Formula & Space group & Method & ΔE$_{f}$ [eV atom⁻¹] \\
\hline
Mg$_{4}$Sc$_{6}$HfZr & I4/mmm & HSE06 & -0.04 \\